Simulation summary

a-Al<sub>2</sub>O<sub>3</sub>/a-InGa<sub>3</sub>Zn<sub>2</sub>O<sub>8</sub> stack, O atom (bonded to 1 Al at 1.81 Å, 1 Ga at 1.82 Å and 1 In at 2.24 Å; 1.9 Å from the defect's centre; 0.6 Å into the amorphous InGa3Zn2O8 from the interface) at an O vacancy (charge +2; 0.2 Å into the amorphous InGa3Zn2O8 from the interface) in a stack | HSE06 ΔSCF (remark: atoms' shifts narrowly missed their lab check; one small model of the interface; includes a wider rearrangement of the stack) | O 1s binding energy shift with respect to the same atom without the defect 0.29 eV
monolayer of MoS<sub>2</sub> with S replaced by O at 8.6 per nm², recoil ejection of Mo from the surface, outward normal kick, Mo site with 3 Mo-S and 3 Mo-O bonds to the surface, 1.63 Å down from the uppermost atom, 1.40 nm² surface cell at 0 K | PBEsol on r2SCAN geometries (remark: not checked against measurements) | ΔE for removal of neutral Mo to infinity (all atoms frozen) 14.75 eV
HfSiO<sub>4</sub> (hafnium silicate) (I4<sub>1</sub>/amd), complex of an Al atom occupying a Si lattice site and a N atom occupying an O lattice site (AlSi–NO), ground-state configuration in each charge state | HSE (remark: the supercell may bias an open shell's anisotropy; not checked against measurements) | hydrostatic strain-induced shift in formation energy for charge state q = +3 at ΔV/V = -1.5%, with E<sub>F</sub> at the valence band maximum 175 meV | hydrostatic strain-induced shift in formation energy for charge state q = +3 at ΔV/V = +1.5%, with E<sub>F</sub> at the valence band maximum -182 meV | change in defect formation energy at -2% biaxial strain in the (001) plane for charge state +3, with the Fermi level at the VBM 353 meV | change in defect formation energy at +2% biaxial strain in the (001) plane for charge state +3, with the Fermi level at the VBM -378 meV | E<sub>form</sub>(ε = -1%) − E<sub>form</sub>(ε = 0), uniaxial σ ∥ [100], q = +3, E<sub>F</sub> = E<sub>V</sub>, lowest-energy orientation 57 meV | E<sub>form</sub>(ε = +1%) − E<sub>form</sub>(ε = 0), uniaxial σ ∥ [100], q = +3, E<sub>F</sub> = E<sub>V</sub>, lowest-energy orientation -124 meV
diamond-cubic Ge (Fd-3m), Sr on Ge's site, charge -2, Sr relaxed off the site, like an interstitial beside a vacancy | r2SCAN + T-matrix (remark: not checked against measurements; rough, as an atom is too loosely held to be harmonic) | minimum resonant phonon-scattering frequency, sharp or broad, from the phase shifts δ(ω) 0.87 THz